Simulation summary

| formula | space group | method | remark | energy of mixing from Cd2Zn2S3Se and Cd2Zn2S3Te in the P3m1 structure [meV/atom] |
|---|---|---|---|---|
| Cd6Zn6S9TeSe2 | P31m | LDA | doubtful: it includes the strain energy of another functional's geometry | -1.456 |